Calculated properties

hybrid DFT (HSE06) predicts that a Ni(Si)^{0} center in Ga3NiSc3Si2 in P31m, #157 (27-atom supercell, referenced to the pure elements) (remark: doubtful: it includes the strain energy of another functional's geometry) has an energy of formation of -0.5 eV.

DFT-PBEsol predicts that the (10-10) surface of Hf6AgSb2 in P-62m (20.0 Å film) has a mean density of states in a window of roughly ±0.2 eV centred on E_F of 0.828 states/eV per atom.